DFT results

Formula  Space group  Functional  T_c (anisotropic Eliashberg, r2SCAN) [K]
Hf₂NbTe₂  I4/mmm, No. 139  anisotropic Eliashberg theory in r²SCAN  0.2
Zr₂MoIn  P4/mmm, No. 123  anisotropic Eliashberg theory in r²SCAN  1.8
Ti₂TaSn  Cmcm, No. 63  anisotropic Eliashberg theory in r²SCAN  1.3
CaTaN2  R-3m  anisotropic Eliashberg theory in r²SCAN  16.2